Simulation summary

When the reaction Hf-O + HCl → Hf-Cl + H-O of one molecule with one Hf-O bond in Hf2Si2O5N2 glass (lowest identified by screening such bonds) is calculated with r2SCAN+rVV10 (remark: this method missed its lab check on reaction energies; a learned potential made the glass; the search is unsure in glasses with a metal; the attacked bond doesn't fully break), the reaction energy (from the free gas and the empty glass, negative if favourable) is -1.92 eV. When the gas-phase silylation Ti(CH3)2Cp2 + SiH4 → Ti(SiH3)(CH3)2Cp + CpH is calculated with transition-state theory with Eckart tunneling on PBE0-D3(BJ)//ωB97X-D3(BJ) (remark: not checked against measurements; part of the path wasn't followed, so the barrier may be higher), the log10 of the rate constant in cm³ molecule⁻¹ s⁻¹ (100 °C, high-pressure limit) is -42.2, the log10 of the rate constant in cm³ molecule⁻¹ s⁻¹ (200 °C, high-pressure limit) is -36.4, the log10 of the rate constant in cm³ molecule⁻¹ s⁻¹ (300 °C, high-pressure limit) is -32.6 and the log10 of the rate constant in cm³ molecule⁻¹ s⁻¹ (400 °C, high-pressure limit) is -29.9. We ran r2SCAN molecular dynamics on one impact of a neutral 25 eV O atom on monoclinic-phase HfO2(-111) without adsorbates (0° off-normal, 0 K slab, initial line of flight 0.80 Å from O (z = 1.2 Å) and 1.59 Å from Hf (z = 1.2 Å), depth z positive into the slab from the outermost host atom) (remark: one trajectory, not a mean) and found that its gain in potential energy (at 19.4 fs) is 7.55 eV, its gain in potential energy (at 23.8 fs) is 4.54 eV, its gain in potential energy (at 40.4 fs) is 7.79 eV, its gain in potential energy (at 70.1 fs) is 15.08 eV, its gain in potential energy (at 105.3 fs) is 13.73 eV and its gain in potential energy (at 218.6 fs) is 9.43 eV. When the reaction O-Y(MeCp)2* + H2O → O-Y(MeCp)(OH)* + MeCpH (co-reactant's ligand exchange; following O-H* + Y(MeCp)3 → O-Y(MeCp)2* + MeCpH; the grafted Y is bonded to one O and one OH of the surface) on hydroxylated α-cristobalite SiO2(101) (single silanols, 4.9 OH/nm²) (1.63 nm² surface cell) is calculated with HSE06-D3(BJ)//r2SCAN+rVV10 (remark: not checked against measurements), the reaction energy (from the separated reactants to the separated products) is 0.72 eV, the reaction energy (from the separated reactants to the separated products, at the best site found) is -0.08 eV, the reaction energy (from the separated reactants to the adsorbed products, before desorption) is -0.39 eV and the desorption energy of the gaseous product is 1.11 eV. When the 12 non-hydroxyl O atoms (those within 4 Å of the defect) at interstitial H (charge -1; as a hydroxyl; nearest metals Ga at 2.3 Å, In at 2.5 Å, In at 2.5 Å, In at 2.8 Å and Ga at 3.1 Å) in amorphous indium gallium oxide with an atomic In:Ga ratio of 1:2 is calculated with r²SCAN (remark: not checked against measurements; a learned potential made the glass; metals trap two of the electrons, and in HSE06 such forms are almost never as stable as charge +1; includes a lasting rearrangement of the glass; without the cell's charged background, about 0.2 eV higher per unit of positive charge), the mean initial-state O 1s binding-energy shift (relative to the same atoms without the defect) is -0.01 eV. When Hf on Y's site in cubic Y2O3 (Ia-3) (on the Y site with 6 O neighbours at a mean 2.28 Å, net spin 1 μB at charge 0 and 0 μB at charge -1, in a metastable form at charge 0) is calculated with HISS + one-dimensional multiphonon theory with HSE06 coupling (remark: a lower electronic state was found; such values missed their lab check badly, and real capture can be far faster), the direct multiphonon capture cross-section at 300 K (electron capture at charge 0) is 2.9e-16 cm². We ran ωB97X-D3(BJ) on the transition state of the gas-phase ligand exchange Rh(Me-amd)(CO)2 + Si2H6 → RhH(CO)2 + CH3NC(CH3)N(CH3)SiH2SiH3 (singlet path; Me-amd: N,N'-dimethylacetamidinate) and found that its Rh-N distance (breaking bond) is 2.06 Å, its Rh-N Mayer bond order (breaking bond) is 0.52, its Si-H distance (breaking bond) is 1.56 Å, its Si-H Mayer bond order (breaking bond) is 0.63, its Rh-H distance (forming bond) is 1.77 Å and its Rh-H Mayer bond order (forming bond) is 0.35. When antipolar o-HfO2 (Pbca) with 6.25% of cation sites occupied by Ba and 12.5% by Nb (relaxed lattice parameters and positions (zero stress), one Hf26Nb4Ba2O64 SQS, no configurational averaging) is calculated with DFT-LDA (remark: not checked against measurements), the energy relative to the polar Pca21 phase is -20.1 meV per formula unit. We ran LAK ΔSCF on r2SCAN geometries on a Ga atom (with a share of the trapped electrons; neighbours O at 1.92, 1.93 and 1.94 Å; nearest metal Zn at 2.41 Å; 3.89 Å from the defect) at an O vacancy holding one H (charge -1; as H on metal; the missing O was bonded to 1 Ga and 3 Zn; nearest metals Ga at 1.8 Å, Zn at 2.0 Å, Zn at 2.0 Å, Zn at 2.6 Å and In at 3.3 Å) in amorphous In-Ga-Zn oxide (In:Ga:Zn = 1:3:6) (remark: not checked against measurements; a learned potential made the glass; it may ionize in a larger cell; metals trap two of the electrons, and in HSE06 such forms are almost never as stable as charge +1; without the cell's charged background, about 0.2 eV higher per unit of positive charge) and found that its core-level Ga 2p binding-energy shift (relative to its element's mean in the defect-free film) is -0.90 eV. When a Be(Ga)-S(As) pair in cubic gallium arsenide (charge state 0) is calculated with r²SCAN (remark: such values missed their lab check; one k-point can split like atoms by about 0.3 eV), the initial-state As 3d binding-energy shift from the perfect crystal (mean over 3 atoms 2.9 Å from the defect's centre) is -0.27 eV and the initial-state As 3d binding-energy shift from the perfect crystal (mean over 2 atoms 5.0 Å from the defect's centre) is 0.10 eV. When the reaction Si2H6* → 2 SiH3* on Si-terminated C54-TiSi2(111) precovered with 15.4 F per nm² (1.36 nm² surface supercell) is calculated with r2SCAN+rVV10//rev-vdW-DF2 (remark: the same calculation in rev-vdW-DF2 missed its lab check on clean surfaces' barriers; the surface itself rearranges; the layer rearranges into a lower form than its reference; it may split as it lands; the layer has a lower arrangement that the search missed; counts from the reactant's rearranged layer; the top may be too high, as its layer is in a higher form than the reactant's; may include a further rebuilding of the surface; only an estimate, as no saddle converged), the activation barrier from the adsorbed reactant is 3.11 eV. We ran rev-vdW-DF2 on the reaction Si2H6* → 2 SiH3* on Si-terminated tetragonal MoSi2(112) precovered with 3.6 (Cp) per nm² (1.65 nm² surface supercell) (remark: not checked against measurements; the layer rearranges into a higher form than its reference, and a lower one may exist; the search may have missed a lower arrangement of the layer) and found that its reaction energy (each species adsorbed separately) is -0.25 eV. We ran GGA-PBEsol on wurtzite GaN with Zn on 8.33% of the cation sites and Sn on 8.33% of the cation sites (stress-free, one quasi-random Ga40Zn4Sn4N48 cell, uniform polarization reversal through the layered hexagonal structure) (remark: not checked against measurements) and found that its switching barrier is 405.1 meV per formula unit, its energy of the reversed state relative to the start, with the dopants left in place is 1.3 meV per formula unit and its spontaneous polarization (half the charge switched along c) is 130.4 μC/cm². When the reaction N-H* + N-Ti(OiPr)3* → (N)2Ti(OiPr)2* + iPrOH (later ligand exchange; following N-H* + Ti(OiPr)4 → N-Ti(OiPr)3* + iPrOH; the grafted Ti is bonded to one NH of the surface) on β-Si3N4(0001) with 6.0 NH2 and 6.0 NH per nm² (1.50 nm² cell) is calculated with transition-state theory on HSE06-D3(BJ)//r2SCAN+rVV10 with a ωB97M-V cluster correction (remark: r2SCAN+rVV10 missed its lab check on barriers; may be largely strain; the products lie above the transition state), the log10 of the rate constant of crossing the barrier in s⁻¹ (100 °C) is -3.1, the log10 of the rate constant of crossing the barrier in s⁻¹ (200 °C) is 0.1, the log10 of the rate constant of crossing the barrier in s⁻¹ (300 °C) is 2.2 and the log10 of the rate constant of crossing the barrier in s⁻¹ (400 °C) is 3.7. We ran r²SCAN on an In atom (neighbours O at 2.08, 2.12, 2.13, 2.19 and 2.28 Å; nearest metal In at 3.29 Å; 4.27 Å from the defect) at an O vacancy with one H 2.6 Å away (charge 0; as H on metal; the missing O was bonded to 3 In and 1 Zn; the metals nearest to the vacant site are In at 1.8 Å, Zn at 1.9 Å, In at 2.2 Å, In at 2.7 Å and In at 3.4 Å) in amorphous indium zinc oxide with an atomic In:Zn ratio of 2:1 (remark: a learned potential made the glass; the structure isn't a minimum in HSE06; it may ionize in a larger cell; this form is never the stable one in HSE06) and found that its net s spin on the atom (in its PAW sphere) is 0.004 electrons, its net p spin on the atom (in its PAW sphere) is 0.001 electrons and its net d spin on the atom (in its PAW sphere) is 0.000 electrons. We ran r²SCAN on one fluorine atom introduced into the amorphous Ti47N33O20 structure (average over simulation cells, zero-point energy not included) (remark: not checked against measurements; the glass itself settled at a saddle, which makes this unsure; a cell of the glass isn't fully settled; the settled glass's own saddles weren't calculated, which makes the barrier unsure; for H in metallic glasses such barriers are mostly above the measured ones; a learned potential made the glass) and found that its activation energy of permeation (per atom, from F2 gas) is -2.35 eV.